Compound & Space group & Case & Method & Remark & Isotropic ¹³⁹La hyperfine coupling a [MHz] & Axial ¹³⁹La hyperfine coupling b (A∥ = a + 2b) [MHz] \\
\hline
hexagonal lanthana & P$\bar{3}$m1 & Ge$_\text{La}$–H$_\text{i}$, charge +1, spin 1/2, about Cs symmetry, nucleus: La with 7 O at 2.34 to 2.66 Å, 3.45 Å from the atom with the most spin & r²SCAN on HSE06 geometries & this charge is never the stable one; the isotropic part lacks core polarization & 15.4 & 0.53 \\